formula, symmetry, system, functional, N(E) within ~0.2 eV of EF [states/eV per atom], elastic strain energy [meV atom⁻¹], ⟨σ∥⟩ (tension positive) [GPa]
CuAg2Li3, Amm2, "(001)-plane biaxial strain: -3%, cell clamped out of plane", r²SCAN, 0.296, 10.44, -3.954